First-principles data

Calculations on SnGeS2 (space group Pmn21) with r2SCAN and r2SCAN+rVV10 (remark: signs depend on the cell's orientation) yield a r51 (electronic contribution) of -3.15 pm/V, a r33 (electronic contribution) of -1.66 pm/V, a r13 (electronic contribution) of -2.76 pm/V, a r23 (electronic contribution) of -0.29 pm/V and a r42 (electronic contribution) of -0.32 pm/V.
With r2SCAN and r2SCAN+rVV10, we obtain for Cs4SrSn3Se9 (cesium strontium tin selenide) (space group R3) (remark: signs depend on the cell's orientation) a r33 (electronic contribution) of 4.76 pm/V, a r22 (electronic contribution) of -2.54 pm/V, a r51 (electronic contribution) of -1.55 pm/V, a r13 (electronic contribution) of -1.55 pm/V, a r11 (electronic contribution) of 1.02 pm/V and a r41 (electronic contribution) of 0.00 pm/V.